Computed values

crystal; case; theory; VBM depth below vacuum [eV]
HfZrSe4; sheet, +3% uniaxial strain along a shortest lattice vector, other dimensions held; LDA; 5.67